{"formula": "rutile SnO2", "case": "Cr_{Sn} center, charge +1, spin 1/2, about D2h symmetry, nucleus: Sn with 6 O at 2.05 to 2.15 Å, 3.69 Å from the atom with the most spin, mean of 4 alike", "xc": "DD-PBE0 on HSE06 geometries", "remark": "the ground state is unsure; the isotropic part lacks core polarization", "isotropic ¹¹⁹Sn hyperfine coupling constant A_iso [MHz]": -52.3, "anisotropic ¹¹⁹Sn hyperfine coupling constant b (A∥ = a + 2b) [MHz]": -1.72}